DFT results

BiAl2Se4 (P4/nnc) | strained cells' levels (r²SCAN, without spin-orbit coupling) | conduction-band deformation potential: 1.0 eV
ZnAlON (Pca2_1) | DD-r²SCANH with spin-orbit coupling | calculated bandgap: 4.63 eV